DFT results

Task: estimate the HISS result for the $\mathrm{Mn_{Cu}}$ defect (site 2 of 3) in Cu3 Ti1 Zn4 (P4/mmm, tetragonal) (1-in-12 replacement).
Answer: density of electronic states g(E) within roughly 0.4 eV on either side of the Fermi level 0.311 states/eV per atom